{"compound": "single Hf_Al defect 4.0 Å beneath the Al-terminated Al3Ti(110) surface", "method": "rev-vdW-DF2", "h_Hf above the clean-surface top atomic plane [Å]": -3.92, "off-center displacement of Hf [Å]": 0.04, "closest hafnium–titanium contact distance [Å]": 2.80, "closest hafnium–aluminum contact distance [Å]": 2.88, "AIM atomic charge q_Hf [e]": 0.30, "greatest distance moved by a host atom [Å]": 0.21}
{"compound": "substitutional Hf on one Si site 0.5 Å below the Si-terminated (112) surface of tetragonal WSi2", "method": "rev-vdW-DF2", "h_Hf above the clean-surface top atomic plane [Å]": -0.38, "off-center displacement of Hf [Å]": 0.41, "closest hafnium–silicon contact distance [Å]": 2.57, "closest hafnium–tungsten contact distance [Å]": 2.80, "AIM atomic charge q_Hf [e]": 1.24, "greatest distance moved by a host atom [Å]": 0.37}
{"compound": "Hf in place of one Si atom 2.5 Å below the Si-terminated tetragonal MoSi2(112) surface", "method": "rev-vdW-DF2", "h_Hf above the clean-surface top atomic plane [Å]": -2.39, "off-center displacement of Hf [Å]": 0.15, "closest hafnium–silicon contact distance [Å]": 2.64, "closest hafnium–molybdenum contact distance [Å]": 2.69, "AIM atomic charge q_Hf [e]": 1.23, "greatest distance moved by a host atom [Å]": 0.42}
{"compound": "Hf in place of one Si atom in the top plane of the Si-terminated C54-TiSi2(111) surface", "system": "axes a < b < c, Hf relaxes off the site", "method": "rev-vdW-DF2", "remark": "the clean surface is partly reconstructed", "h_Hf above the clean-surface top atomic plane [Å]": 0.58, "off-center displacement of Hf [Å]": 2.21, "closest hafnium–silicon contact distance [Å]": 2.62, "closest hafnium–titanium contact distance [Å]": 2.64, "AIM atomic charge q_Hf [e]": 0.78, "greatest distance moved by a host atom [Å]": 0.49}
{"compound": "substitutional Hf atom in the top layer of Cu(111)", "method": "rev-vdW-DF2", "h_Hf above the clean-surface top atomic plane [Å]": 0.29, "off-center displacement of Hf [Å]": 0.29, "closest hafnium–copper contact distance [Å]": 2.61, "AIM atomic charge q_Hf [e]": 1.28, "greatest distance moved by a host atom [Å]": 0.05}